First-principles data

Q: What does r2SCAN give for monoclinic GdP5 (P2_1/m, no. 11)?
A: The electron band mass is 0.53 mₑ.